First-principles data

## the reaction CHCHO* → C2H2* + O* on Ru(10-15)
r²SCAN+rVV10//rev-vdW-DF2 results
remark: the same calculation in rev-vdW-DF2 missed its lab check
activation energy (E_a) relative to the adsorbed reactant state: 0.71 eV

## scission of surface-bound CH3N(CH2)NH2 into surface-bound CH3NCH2 and NH2 on Mo(110)
rev-vdW-DF2 results
remark: this method missed its lab check
activation energy (E_a) relative to the adsorbed reactant state: 0.35 eV